Calculated properties

r2SCAN+rVV10 with HSE06 band edges run on chalcopyrite AgGaTe2, Ga-site Mg (Mg(Ga)), Δμ at the growth limit of lowest defect ΔHf finished: ΔEf(q = 0) with the Fermi energy at the VBM = 0.75 eV, ΔEf(q = -1) with the Fermi energy at the VBM = 0.79 eV
r2SCAN+rVV10 with HSE06 band edges run on C7H7NO6Sr (P-1), F on O's site, site 2i at 0.35 0.85 0.47, in equilibrium with the phases into which the crystal would decompose finished: ΔEf(q = +1) with the Fermi energy at the VBM = -1.32 eV
r2SCAN with HSE06 band edges run on ordered AgAlSe1.5S0.5 (C2), Al-site Co (Co(Al)), Δμ at the growth limit of lowest defect ΔHf (remark: further charges may be stable) finished: ΔEf(q = 0) with the Fermi energy at the VBM = 0.62 eV, ΔEf(q = -1) with the Fermi energy at the VBM = 1.60 eV, ΔEf(q = -2) with the Fermi energy at the VBM = 4.67 eV
r2SCAN with HSE06 band edges run on CdBe2Se3 (Fdd2), interstitial H (H(i)), Δμ at the growth limit of lowest defect ΔHf finished: ΔEf(q = +1) with the Fermi energy at the VBM = 0.83 eV, ΔEf(q = -1) with the Fermi energy at the VBM = 3.82 eV
r2SCAN+rVV10 with HSE06 band edges run on K3Ag3As2 (R-3m), Gd on Ag's site, in the growth that favours it most finished: ΔEf(q = +2) with the Fermi energy at the VBM = 2.12 eV, ΔEf(q = +1) with the Fermi energy at the VBM = 2.44 eV, ΔEf(q = 0) with the Fermi energy at the VBM = 3.58 eV, ΔEf(q = -1) with the Fermi energy at the VBM = 5.44 eV
r2SCAN with HSE06 band edges run on La2TiO5 (Pnma), vacant La site (Va(La)), Wyckoff 4c, x = 0.14, y = 0.25, z = 0.56, in the chemical potential limit that most favors the defect (remark: further charges may be stable) finished: ΔEf(q = +3) with the Fermi energy at the VBM = 2.45 eV, ΔEf(q = +2) with the Fermi energy at the VBM = 2.66 eV, ΔEf(q = +1) with the Fermi energy at the VBM = 3.90 eV, ΔEf(q = 0) with the Fermi energy at the VBM = 5.03 eV, ΔEf(q = -1) with the Fermi energy at the VBM = 6.26 eV, ΔEf(q = -3) with the Fermi energy at the VBM = 9.37 eV
r2SCAN with HSE06 band edges run on AgMnO4 (P21/c), Pr on Ag's site, in equilibrium with the phases into which the crystal would decompose finished: ΔEf(q = +2) with the Fermi energy at the VBM = -0.92 eV, ΔEf(q = 0) with the Fermi energy at the VBM = 1.19 eV
r2SCAN with HSE06 band edges run on BaAl4O7 (Pmn21), Cl on O's site, site 4b at 0.13 0.73 0.83, in the growth that favours it most finished: ΔEf(q = +1) with the Fermi energy at the VBM = -2.71 eV, ΔEf(q = -1) with the Fermi energy at the VBM = 8.73 eV
r2SCAN with HSE06 band edges run on AlCu2InSe4 (I-4), praseodymium-for-indium substitution, under the most favorable growth conditions for the defect finished: ΔEf(q = 0) with the Fermi energy at the VBM = 1.26 eV
r2SCAN with HSE06 band edges run on high-temperature La2WO6, vacant La site (Va(La)), Wyckoff site 2a, (x, y, z) = (0, 0.04, 0), atomic chemical potentials minimizing the defect formation energy (remark: further charges may be stable) finished: ΔEf(q = +3) with the Fermi energy at the VBM = 0.59 eV, ΔEf(q = +2) with the Fermi energy at the VBM = 1.15 eV, ΔEf(q = +1) with the Fermi energy at the VBM = 2.39 eV, ΔEf(q = 0) with the Fermi energy at the VBM = 3.87 eV, ΔEf(q = -1) with the Fermi energy at the VBM = 5.44 eV, ΔEf(q = -2) with the Fermi energy at the VBM = 7.16 eV
r2SCAN with HSE06 band edges run on zinc-blende InN, N-site C (C(N)), reservoirs: phases into which the host would decompose (remark: further charges may be stable) finished: ΔEf(q = 0) with the Fermi energy at the VBM = 3.01 eV, ΔEf(q = -1) with the Fermi energy at the VBM = 3.91 eV
r2SCAN+rVV10 with HSE06 band edges run on ordered MoSe1.5S0.5 (P3m1), antisite S on the Mo sublattice (S(Mo)), Wyckoff site 1a, (x, y, z) = (0, 0, 0), atomic chemical potentials minimizing the defect formation energy (remark: further charges may be stable) finished: ΔEf(q = +1) with the Fermi energy at the VBM = 3.84 eV, ΔEf(q = 0) with the Fermi energy at the VBM = 3.60 eV, ΔEf(q = -1) with the Fermi energy at the VBM = 4.31 eV, ΔEf(q = -2) with the Fermi energy at the VBM = 5.60 eV
r2SCAN with HSE06 band edges run on SrCaZnP2 (Cmc21), Zn-site Li (Li(Zn)), Δμ at the growth limit of lowest defect ΔHf finished: ΔEf(q = +1) with the Fermi energy at the VBM = 1.46 eV, ΔEf(q = 0) with the Fermi energy at the VBM = 0.71 eV, ΔEf(q = -1) with the Fermi energy at the VBM = 0.74 eV
r2SCAN with HSE06 band edges run on AgInS2 (Pna21), vacant In site (Va(In)), Δμ at the growth limit of lowest defect ΔHf (remark: further charges may be stable) finished: ΔEf(q = -3) with the Fermi energy at the VBM = 6.10 eV
r2SCAN with HSE06 band edges run on BiScO4 (Cmmm), Sc-site Mg (Mg(Sc)), reservoirs: phases into which the host would decompose (remark: further charges may be stable) finished: ΔEf(q = +1) with the Fermi energy at the VBM = 1.94 eV, ΔEf(q = 0) with the Fermi energy at the VBM = 1.55 eV, ΔEf(q = -1) with the Fermi energy at the VBM = 2.04 eV
r2SCAN+rVV10 with HSE06 band edges run on Bi6TeO12 (R-3), O-site Cl (Cl(O)), Wyckoff position 18f (0.04, 0.2, 0.39), at the chemical potential limit most favorable to the defect finished: ΔEf(q = +1) with the Fermi energy at the VBM = 0.53 eV, ΔEf(q = 0) with the Fermi energy at the VBM = 3.16 eV, ΔEf(q = -1) with the Fermi energy at the VBM = 4.60 eV